## S₃SeTaW in P1, Cl_{Se} defect (next to 2 Ta and 1 W), substitution level 1/4
r2SCAN results
density of states within about 0.4 eV of the Fermi level: 0.339 states/eV per atom

## L10 manganese aluminum, Ir_{Mn} defect, substitution level 1/16
r2SCAN results
substitution energy: -1.17 eV

## (112̄0) barium silicofluoride surface in R3̄m, 3.6 Å thick film
HSEsol+SOC results
remark: doubtful: it includes the strain energy of another functional's geometry
surface energy: 0.31 J/m²

## (110) Co₃ScTi₂ surface in P4/mmm, 8.4 Å thick film
r2SCAN results
remark: doubtful
mean distance to the nearest neighbour: 2.493 Å
distance between the film's outermost nuclei: 6.868 Å
shortest distance between two atoms: 2.387 Å